Computed values

gas-phase reaction Rh(C5H4CH3)(C6H8) + CH3CH2OH → Rh(CH3CH2O)(C6H8) + C5H5CH3, MeCpH: 1-methylcyclopentadiene, chd: 1,3-cyclohexadiene / transition-state theory with Eckart tunneling on r²SCAN-D4//ωB97X-D3(BJ) (remark: the same calculation in ωB97M-V missed its lab check on rates) / log10 of the rate constant in cm³ molecule⁻¹ s⁻¹ (100 °C, high-pressure limit) -30.1 / log10 of the rate constant in cm³ molecule⁻¹ s⁻¹ (200 °C, high-pressure limit) -26.6 / log10 of the rate constant in cm³ molecule⁻¹ s⁻¹ (300 °C, high-pressure limit) -24.6 / log10 of the rate constant in cm³ molecule⁻¹ s⁻¹ (400 °C, high-pressure limit) -23.2
rhombohedral perovskite LaAlO3, tantalum at an interstitial site, under the most favourable growth conditions for the dopant, Δμ_Ta = 0 eV relative to the elemental phase / r²SCAN with HSE06 band edges (remark: a lower state may be missing; not checked against measurements) / formation energy with Fermi level at valence band top (charge +2) 2.90 eV / formation energy with Fermi level at valence band top (charge +1) 6.71 eV / formation energy with Fermi level at valence band top (charge 0) 11.38 eV / formation energy with Fermi level at valence band top (charge -1) 16.25 eV
initially bare Mo(110), then modified (added S: 1.2 per nm²), recoil ejection of Mo from the surface, kick along the outward normal to the Mo atom, which has 10 Mo-Mo and 1 Mo-S bonds to the surface and lies 1.66 Å below the highest atom, 0.84 nm² cell at 0 K, one trajectory after a recoil of 7.748 eV / r²SCAN molecular dynamics / force pulling the Mo back (at 146.1 fs) 0.94 eV/Å / force pulling the Mo back (at 192.81 fs) 0.47 eV/Å / force pulling the Mo back (at 252.26 fs) 0.25 eV/Å
amorphous gallium zinc oxide with an atomic Ga:Zn ratio of 1:1, O atom (bonded to 2 Ga and 1 Zn; 2.89 Å from the defect) at an O vacancy holding two H (charge +2; as one H on metal and a hydroxyl; the missing O was bonded to 2 Ga and 1 Zn; nearest metals Zn at 1.7 Å, Ga at 1.8 Å, Ga at 3.0 Å, Ga at 3.1 Å and Ga at 3.6 Å) / LAK on r²SCAN geometries (remark: such values missed their lab check; a learned potential made the glass; includes a lasting rearrangement of the glass) / quadrupole coupling C_Q of ¹⁷O 5.26 MHz
a free-standing (100) film of 6 cation layers cut from polar orthorhombic (Pca21) ZrO2, polar axis c, 1×2 cell, bare, doped with 2 Dy for Zr and 1 O vacancy per 51 Å² cell, dopants in the outermost cation layer / one-shot HSE06 on r²SCAN+rVV10 orbitals and geometries (remark: not checked against measurements; the doped film is only metastable; the k-mesh can miss a band edge; 4f levels left out) / ionisation energy (face near the dopants) 7.31 eV / ionisation energy (far face) 8.35 eV / electron affinity (face near the dopants) 2.09 eV / electron affinity (far face) 3.12 eV / calculated band gap (counting any surface states) 5.23 eV
cubic-derived (Fm-3m) ZrO2 (100) film with 6 layers of metal ions and vacuum on both sides, H2O uptake: 1 per 26 Å² per face / PBEsol on r²SCAN+rVV10 geometries (remark: not checked against measurements) / energy of the crystal that it was cut from relative to the bulk monoclinic (P21/c) phase 143.3 meV per cation
O vacancy with added N near the amorphous HfO2/amorphous InGa3Zn2O8 interface, a-HfO2 side of interface 1, d = 1.0 Å / DFT-HSE06 (remark: one site in one model; includes a wider rearrangement of the stack; a lower structure may be missing; the defect moves or rebonds away from this site; not checked against measurements) / passivation reaction energy (negative if exothermic) exchanging atoms with N2 molecules (Fermi level at mid-gap of amorphous InGa3Zn2O8) -0.17 eV / passivation reaction energy (negative if exothermic) from NH3, releasing 3/2 H2 (Fermi level at mid-gap of amorphous InGa3Zn2O8) 0.94 eV
polar orthorhombic ZrO2 (Pca2₁) with N on 3.12% of anion sites, charge-compensated by vacancies on 1.56% of O sites, (111) film at -2% biaxial strain, Zr32O61N2 cell, lowest unconstrained path found for polarization reversal in 32 formula units / r²SCAN+rVV10 (remark: not checked against measurements) / switching barrier 24.0 meV per formula unit